In experiments on Cu2HgSnSe4 (I-42m), the band gap is 0.17 eV (tetragonal). Within HISS, stannite Cu2HgSnSe4 is found to have a calculated E_gap of 0.80 eV.